- InGaB2As4 [P1], -0.75% biaxial strain in the (001) plane: HSE06 hybrid DFT computed electronic band gap 0.9 eV
- NaAlTe$_{2}$ [I-42d]: optPBE-vdW Debye temperature Θ$_{D}$ from the average sound velocity 146.8 K
- VSnPtS$_{6}$ [Cm]: vdW-DF-cx mean density of states in a window of roughly ±0.2 eV centred on E$_{F}$ 0.447 states/eV per atom, spin polarisation near the Fermi level 88.90 %, maximum local spin moment 1.179 μB
- Pb$_{5}$ZnSeTe$_{5}$ [P3m1]: HSE06 hybrid DFT formation enthalpy -0.4 eV atom⁻¹
- Sc$_{2}$SiSe [R-3m], +3% uniaxial strain parallel to [11-20]: r2SCAN meta-GGA mean density of states in a window of roughly ±0.2 eV centred on E$_{F}$ 0.175 states/eV per atom, mean magnitude of the group velocity on the Fermi surface 5.412 10⁵ m/s, strain energy 5.821 meV per atom, axial stress under uniaxial loading (tensile positive) 3.100 GPa
- CoPtCu6 [P-6m2], on the lattice of CoPtNi6: r2SCAN meta-GGA nearest-neighbor distance averaged over all atoms 2.489 Å, ⟨d⟩ from the Cu site to its 12 NNs 2.515 Å
- lithium niobate-type MgTiO$_{3}$, +1.5% uniaxial strain parallel to [1-100]: HSE06+BSE binding energy of the first direct exciton 0.902 eV, lowest optically allowed excitonic transition energy 4.492 eV, refractive index at 589 nm including excitonic effects 2.291 [observed: unstrained MgTiO3 (geikielite (hexagonal), R-3): refractive index = 2.19 (mean index)]
- CdI2-type SiS$_{2}$: PET-OMat-S+D3(BJ) (machine-learned potential) compression modulus 51 GPa